DFT results

Calculations on tetragonal SrRu2O4 (space group No. 141) with r2SCAN meta-GGA (remark: the magnetic order is undecided) yield a largest local moment of 0.68 μB, a μ_0M of 0.27 T and a magnitude of the spin polarisation P at the Fermi energy of 99 %. With r2SCAN meta-GGA, we obtain for monoclinic Ho4Ga2AlSi2 (space group No. 12) (remark: 4f moments left out; the magnetic order is undecided) a largest local moment of 0.06 μB, a μ_0M of 0.03 T, a magnitude of the spin polarisation P at the Fermi energy of 10 % and an energetic preference for ferromagnetism over the lowest-lying alternative ordering of 1 meV per magnetic atom. With r2SCAN meta-GGA, we obtain for tetragonal Ni2Pd5Zn (space group No. 139) a largest local moment of 1.05 μB, a μ_0M of 0.33 T, a magnitude of the spin polarisation P at the Fermi energy of 69 % and an energetic preference for ferromagnetism over the lowest-lying alternative ordering of 15 meV per magnetic atom. With r2SCAN meta-GGA, we obtain for orthorhombic BaCo2O4 (space group No. 36) a largest local moment of 2.54 μB, a μ_0M of 0.00 T and an energetic preference for ferromagnetism over the lowest-lying alternative ordering of -262 meV per magnetic atom.